DFT results

Formula  Case  Functional  Remark  Core-level O 1s binding-energy shift (relative to its element's mean in the defect-free film) [eV]
low-density a-InGaZnO₄ model with ρ = 4.75 g·cm⁻³  O atom (neighbours Ga at 1.85 Å (which has 3 O), Ga at 1.87 Å (5 O), Zn at 1.90 Å (4 O); 2.91 Å from the defect) at interstitial H (charge -1; as H on metal; nearest metals Ga at 1.5 Å, In at 3.0 Å, Ga at 3.2 Å, Ga at 3.4 Å and Ga at 3.5 Å)  HSE06 ΔSCF on r2SCAN geometries  not checked against measurements; a learned potential made the glass; usually not the lowest form at this charge; without the cell's charged background, about 0.2 eV higher per unit of positive charge  -0.44